First-principles data

Crystal, Space group, Method, Theoretical 1L band gap [eV]
triclinic SrSbS₂F, "P1̄, No. 2", HSE06 hybrid DFT, 2.32
triclinic ThS₂Br₂, "P1̄, No. 2", HSE06 hybrid DFT, 3.34